We ran RPBE ΔSCF on r2SCAN+rVV10 geometries on a surface Co atom (bonded to 7 Si, and to Cl and Mo of the adsorbate; 0.4 Å below the adsorbate-free surface's top heavy atom) beside reacted MoOCl4 (split into Cl2MoO (on Co and Si), Cl (on Si) and Cl (on Co and Si)) on adsorbate-free (111) surface of CoSi$_{2}$ with Si/Co/Si as its top three atomic layers (0.91 nm⁻² coverage) (remark: its lab check passed, but had no case like this; other products may be lower) and found that its Co 2p3/2 CLS relative to the substrate component is -0.12 eV.

We ran PBEsol ΔSCF on r2SCAN+rVV10 geometries on a surface Co atom (bonded to 9 Co, and to Ta of the adsorbate; 0.1 Å below the adsorbate-free surface's top heavy atom) beside intact adsorbed TaCl5 on clean (0001) surface of cobalt (1.19 nm⁻² coverage) (remark: its lab check passed, but had no case like this; about the mean of a spin-split line) and found that its Co 2p3/2 CLS relative to the substrate component is -0.01 eV.

When a Co atom (bonded to 7 C, and to Al of the surface) of intact adsorbed CoCp(CO)2 on bare AlN(10-10) (coverage 1.08 per nm²) is calculated with PBEsol ΔSCF on r2SCAN+rVV10 geometries (remark: not checked against measurements; less sure for a transition metal in a compound), the ΔE$_{B}$(Co 2p3/2) w.r.t. Co bonded to 7 C in gas-phase CpCo(CO)2 is -0.93 eV.